DFT results

1. tetragonal CaPbSn<sub>2</sub>O<sub>6</sub> (P4/mmm, no. 123), at 10 GPa: GGA-PBEsol lattice parameter a 3.974 Å, c 7.950 Å, ρ 7.681 g/cm3, mean nearest-neighbour distance 2.144 Å, shortest Ca–neighbor distance in the first coordination shell 2.758 Å, largest Ca–ligand distance in the first coordination shell 2.810 Å
2. zinc blende SiGe: GGA-PBE lattice parameter a 5.612 Å, ρ 3.784 g/cm3, mean nearest-neighbour distance 2.430 Å, shortest Si–neighbor distance in the first coordination shell 2.430 Å, largest Si–ligand distance in the first coordination shell 2.430 Å
3. Co2Pt3Ni (C2/m), -1.5% biaxial strain in the (001) plane, other dimensions held: GGA-PBEsol magnetic moment 0.86 Bohr magnetons per atom
4. monoclinic Ge<sub>2</sub>HfN<sub>4</sub> (Pm, no. 6): GGA-PBE volume 14.4 A^3/atom
5. 2H-CuAlO2 (P63/mmc), -1.2% biaxial strain in the (0001) plane: GGA-PBE E<sub>strained</sub> − E<sub>unstrained</sub> 3.088 meV atom⁻¹, mean in-plane stress (negative in compression) -4.186 GPa
6. monoclinic In<sub>3</sub>GaN<sub>4</sub> (Cc, no. 9): SCAN (remark: doubtful: it includes the strain energy of another functional's geometry) energy difference ΔE with respect to the Cm arrangement having 42% dissimilar-atom pairs -8.110 meV atom⁻¹
7. SrLaGaO4 (I4mm): r²SCAN calculated smallest direct gap 4.044 eV
8. trigonal Mg<sub>4</sub>S<sub>2</sub>SeTe (P3m1, no. 156): GGA-PBE softest optical mode frequency at q = 0 (negative if unstable) 37.69 cm^-1, one-third of the trace of the high-frequency dielectric tensor 4.663, static refractive index n(0) averaged over directions 2.159